Al at the coincidence boundary between Cu (111) and 3C-SiC (-1-1-1) terminated by C, Γ = 1/0.72 atoms/nm², 13:9 interface supercell, twisted by 13.9°, SiC lattice strained -1.4% and -1.4%
functional: r2SCAN
remark: not checked against measurements; an idealized interface, with no sites tried inside the SiC; includes a transfer of charge that parted faces wouldn't have
E_seg^FS, solute from a bulk substitutional site in Cu to the SiC fracture surface (negative = binding): -1.66 eV

AlNbRu2 in Fm-3m, orientation-averaged, single crystal, diffuse surface scattering (p = 0)
functional: r2SCAN+SOC + a Boltzmann size-effect model
remark: not checked against measurements; its bulk resistivity comes from a calculation that missed its lab check; it has a gap in HSE06, so may be no metal
electrical resistivity at T = 295 K for a square cross-section interconnect line with 5 nm width: 498 μΩ cm
electrical resistivity at T = 295 K for a square cross-section interconnect line with 10 nm width: 277 μΩ cm
electrical resistivity at T = 295 K for a square cross-section interconnect line with 20 nm width: 164 μΩ cm
electrical resistivity at T = 295 K for a square cross-section interconnect line with 50 nm width: 94.3 μΩ cm

gas-phase reaction InCl(OH)2 → InCl(OH) + OH
functional: ωB97M-V//PBE0-D3(BJ)
remark: not checked against measurements
enthalpy of bond dissociation at 298 K: 344.5 kJ/mol
Gibbs free energy of reaction at 298 K and 1 bar: 298 kJ/mol
Gibbs free energy of reaction at 500 K and 1 bar: 265 kJ/mol
Gibbs free energy of reaction at 700 K and 1 bar: 233 kJ/mol

gas-phase dissociative electron attachment e⁻ + nBuSH → nPr + CH2SH⁻, parent molecule: 1-butanethiol
functional: PBE0-D3(BJ)//ωB97X-D3(BJ)
remark: not checked against measurements
E_th (thermochemical, 0 K): 2.92 eV

O transfer from adsorbed cyclo[CH(O)CHCH2CH2CHCH] to the Rh(211) surface to form adsorbed chd, chd: 1,3-cyclohexadiene
functional: RPBE//rev-vdW-DF2
remark: not checked against measurements
reaction energy at infinite separation of the adsorbed species: -1.62 eV

β-Ga2O3 (C2/m) with Si on 2.5% of the Ga sites (9.5×10²⁰ cm⁻³), periodic array of neutral dopants, site beside 4 O, at the undoped r2SCAN lattice, no spin-orbit coupling
functional: r2SCAN
remark: the same calculation in HSE06 missed its lab check
optical bandgap increase with E_F raised rigidly in the undoped host bands to give the same electron count: 1.048 eV
optical effective mass of the undoped host in the rigid-band approximation at the same electron concentration: 0.426 m_0
unscreened free-carrier plasma energy from rigid filling of the undoped host's conduction bands to the same electron concentration: 1.76 eV

tetragonal TiSrO3, vacant titanium site, charge -1, spin 1/2, about C1 symmetry, nucleus: O with 1 Ti at 1.76 Å and 4 Sr at 2.58 to 2.71 Å, 3.47 Å from the atom with the most spin
functional: HSE06
remark: this charge is never the stable one; the state is in doubt; some of the distortion may be the host's own
a_iso(¹⁷O): -4.40 MHz
¹⁷O dipolar hyperfine coupling T (A∥ = a_iso + 2T): -1.62 MHz
¹⁷O quadrupolar coupling constant C_Q: 1.84 MHz
electric field gradient asymmetry parameter: 0.05
Voronoi spin population of the atom: 0.009 electrons
PAW-sphere s spin population of the atom: 0.001 electrons

SiH2N(CH3)2* dissociation to SiHN(CH3)2* and H* on NiSi(010) with mixed Ni/Si termination (indexed with b < a < c)
functional: rev-vdW-DF2
breaking Si-H bond distance at the TS: 2.54 Å
ν_imag of the transition state (magnitude, slab frozen): 253 cm-1
net charge on the adsorbate at the saddle point (Bader partitioning): -0.27 e
zero-point vibrational energy correction to the forward reaction barrier: -0.07 eV

gaseous InH2(OSiMe3)
functional: PBE0-D3(BJ)
In-H bond length (central atom to ligand): 1.706 Å
In-O bond length (central atom to ligand): 1.986 Å
intrinsic atomic orbital partial charge on the central indium: 0.86 e
Bader charge of the central In atom: 1.34 e

wurtzite AlN in P6_3mc, defect pair of a gallium substitutional on aluminum and an oxygen substitutional on nitrogen, charge +1, atom: N with 3 Al at 1.89 to 1.90 Å and 1 Ga at 1.90 Å, 1.9 Å from the defect
functional: r2SCAN ΔSCF
remark: such values missed their lab check
N 1s binding energy shift with respect to the pristine bulk: 0.73 eV
N 1s initial-state CLS vs. defect-free bulk: 0.88 eV
final-state term of the N 1s CLS (referenced to the defect-free bulk): -0.15 eV

MoO3 etching in water (cluster MoO2(OH)-OMoO2OH, Mo-O bond broken by 2 HF), 1 M pre-complexed etchant, +3 explicit H2O, new metal-ligand bond forms first
functional: ωB97M-V/SMD//B3LYP-D4
remark: this method missed its lab check; the change with temperature is unreliable; the metal has fewer neighbors than in many solids, so may react far more easily than its film; the metal may hold too few waters; ωB97M-V's barriers on metals are below measured ones; forms with a further bridge, which can be much lower, were left out
overall free-energy barrier ΔG‡ (80 °C, largest climb from the reactants or any earlier minimum): 51.7 kJ/mol
common logarithm of the transition-state theory (TST) rate per bond per second with 1 molar pre-associated etchant at 80 °C: 5.2

amorphous SiO2 with 4.1 OH per 100 Å² of surface, bis(ethylcyclopentadienyl)ruthenium adsorbed on a full inhibitor layer of 1,3-diisopropylimidazol-2-ylidene (bound by IiPr + H* → C9H17N2*; 0.7 per nm²), in-plane cell area 1.45 nm²
functional: r2SCAN+rVV10
remark: one patch of a glass that a learned potential made; the slab has a lower form
closest Ru···H contact, Ru of the molecule to H of the surface: 2.60 Å
precursor Ru height above the top non-hydrogen atom of the undisturbed layer: 0.6 Å
sum of the Bader net atomic charges over the adsorbed molecule: 0.05 e

precursor complex for gas-phase conversion of WCl5 and HOSiH2OSiH2OH into W(OSiH2OSiH2OH)Cl4 and HCl, doublet; second reactant: a molecular model of a pair of neighbouring silanols; surface modeled: silica
functional: r2SCAN-D4//ωB97X-D3(BJ)
remark: not checked against measurements; strong spin-orbit coupling is left out
ΔH_298 with respect to the isolated reactants: -81.2 kJ/mol

electron-induced dipolar dissociation of gaseous CoFCl into F⁻ and CoCl⁺
functional: ωB97M-V//ωB97X-D3(BJ)
remark: not checked against measurements
E_th (thermochemical, 0 K): 10.37 eV

electron-induced dipolar dissociation of gaseous AlCl(SH) into Cl⁻ and Al(SH)⁺
functional: PBE0-D3(BJ)//ωB97X-D3(BJ)
remark: not checked against measurements
E_th (thermochemical, 0 K): 8.35 eV

B4C in Cm, sodium in an interstitial position, each chemical potential set to the energy per atom of the pure element
functional: rev-vdW-DF2 with HSE06 band edges
remark: a lower state may be missing; not checked against measurements
ΔH_f (E_F = E_VBM + E_g/2): 4.74 eV
q minimizing the formation energy E_f(q) at E_F = E_g/2 above the VBM: 1 e

reaction AlH3(N(CH3)3)* → AlH2(N(CH3)3)* + H* on Al/Ni-terminated NiAl(110) precovered with 8.5 CO per nm², slab cell with a surface area of 0.94 nm²
functional: harmonic transition-state theory on RPBE//rev-vdW-DF2
remark: the saddle has no imaginary mode on a rigid slab; the layer rearranges into a higher form than its reference, and a lower one may exist; may be too fast, as any rise to the separated fragments isn't counted; the reactant is unbound in this method, so this means little
log10 k_fwd (s⁻¹) at 200 °C: 8.3
log10 k_fwd (s⁻¹) at 300 °C: 8.9
log10 k_fwd (s⁻¹) at 400 °C: 9.4

C2/NiSi2(111) (Si-terminated)
functional: rev-vdW-DF2
remark: this method missed its lab check
ΔE_form (ref. CH4(g) and H2(g)): 4.53 eV

parallel bilayer of HfS2 in AbC CaB stacking, sites labeled bottom to top, uppercase for anions and lowercase for cations
functional: HSE06-D3(BJ) on r2SCAN+rVV10 geometries
remark: not checked against measurements; sensitive to the layer spacing, which this method didn't relax
bilayer energy minus that of the AbC AbC stacking sequence: 112.27 meV per unit cell

first transition state for cleavage of the Sn–O bond in the SnO2 cluster model Sn(OH)3-OSn(OH)3 by HF2⁻ in aqueous solution, 3 further explicit waters, etchant at 1 mol/L, a path on which the metal first binds the new group; at this point: Sn-F forms and H transfer
functional: ωB97M-V/SMD//B3LYP-D4
Wiberg bond order (WBO) of the tin–oxygen bond to the leaving group: 0.46
charge of the central Sn in Knizia's intrinsic atomic orbital scheme: 1.97 e
leaving O atom charge (IAO): -0.87 e
WBI(Sn–F, forming): 0.04

bare TiN(100), inhibitor layer of methanesulfonic acid (bound by MeSO3H → CH3SO3* + ½ H2), 1.78 nm² cell
functional: optB88-vdW//r2SCAN+rVV10
remark: r2SCAN+rVV10 missed its lab check on layers' densities and losses
differential adsorption reaction energy per molecule, 0 → 0.6 molecules/nm² (negative = exothermic): -2.86 eV
differential adsorption reaction energy per molecule, 0.6 → 1.1 molecules/nm² (negative = exothermic): -2.93 eV
differential adsorption reaction energy per molecule, 1.1 → 1.7 molecules/nm² (negative = exothermic): -2.97 eV
differential adsorption reaction energy per molecule, 1.7 → 2.2 molecules/nm² (negative = exothermic): -2.87 eV
differential adsorption reaction energy per molecule, 2.2 → 3.4 molecules/nm² (negative = exothermic): -2.84 eV
differential adsorption reaction energy per molecule, 3.4 → 3.9 molecules/nm² (negative = exothermic): -2.83 eV

amorphous Al2O3 with 7.2 OH per nm², reaction O-H* + WCl5 → O-WCl4* + HCl at a full inhibitor layer of aniline (bound by aniline + OH* → C6H6N* + H2O; 4.5 per nm²), 1.11 nm² cell
functional: HSE06-D3(BJ)//r2SCAN+rVV10
remark: not checked against measurements; from a constrained structure, not a true saddle; its electronic state is in doubt; one patch of a glass that a learned potential made; the slab has a lower form
activation energy E_a referenced to the adsorbed state: 3.06 eV

vacancy of oxygen at the 180-degree domain wall on (100) in polar orthorhombic (Pca21) Hf0.5Zr0.5O2, tetragonal mode preserved across the wall, polar layers in registry, layered cation order along c, q = 0, defect at (0.25, 0.75, 0.25) in the nonpolar parent cell, 3-fold coordinated O site, one defect per 51 Å² of wall, wall motion with O remaining in its cation tetrahedron
functional: HSE06 on r2SCAN+rVV10 geometries
remark: not checked against measurements; the wall slides freely from some places; the fixed cell favours places midway through a step; depends on the cell's width
barrier to the wall stepping through the defect in the more favorable direction: 0.072 eV
E_a for the wall step through the defect, harder direction: 0.084 eV
overall energy barrier for the domain wall to pass the defect, easier direction: 0.430 eV
overall energy barrier for the domain wall to pass the defect, harder direction: 0.431 eV

hydroxylated monoclinic HfO2(-111), with 2.3 terminal OH and 2.3 bridging OH per nm², Mo atom (bonded to 6 F, and to 2 O of the surface) of intact adsorbed MoF6, coverage 0.76 per nm²
functional: r2SCAN on r2SCAN+rVV10 geometries
remark: partly dissociated, with a bond stretched by over 18%
Bader effective charge of molybdenum in the ground state: 3.05 e